{"formula": "wurtzite GaN", "sg": "P63mc", "case": "As on N's site next to Cd on Ga's site, charge 0, spin 1/2, about Cs symmetry, nucleus: Cd with 3 N at 2.12 to 2.13 Å and 1 As at 2.47 Å, part of the defect, 2.47 Å from the atom with the most spin", "xc": "r2SCAN on HSE06 geometries", "atomic spin population (Voronoi partitioning) [electrons]": 0.095}
{"formula": "amorphous In-Ga oxide (In:Ga = 1:1)", "case": "Ga atom (with a share of the trapped electrons; neighbours O at 1.90, 1.93 and 1.93 Å; nearest metal Ga at 2.66 Å; 1.64 Å from the defect) at an O vacancy (charge 0; the missing O was bonded to 3 Ga; nearest metals Ga at 1.5 Å, Ga at 1.6 Å, Ga at 2.4 Å, In at 3.4 Å and Ga at 3.4 Å)", "xc": "r2SCAN", "remark": "a learned potential made the glass", "Δn_s in the atomic sphere relative to the same atom without the defect": 0.08}